{"formula": "MgZnW2O8", "sg": "P2", "xc": "GGA-PBE", "hole mass (harmonic mean over directions) [m_e]": 2.416}
{"formula": "Pb2HfTiO6", "sg": "P4mm", "case": "(100) biaxial strain, ε = +1.5%", "xc": "GGA-PBE", "hole mass (harmonic mean over directions) [m_e]": 0.582, "energy relative to the unstrained cell [meV/atom]": 3.255, "mean in-plane stress, positive in tension [GPa]": 2.706}
{"formula": "HfZrS4", "sg": "P2/m", "xc": "GGA-PBE", "hole mass (harmonic mean over directions) [m_e]": 0.638}
{"formula": "LaSb5O12", "sg": "R-3m", "case": "+2.4% (0001) biaxial strain, out-of-plane dimension fixed", "xc": "GGA-PBEsol", "remark": "doubtful", "hole mass (harmonic mean over directions) [m_e]": 2.113}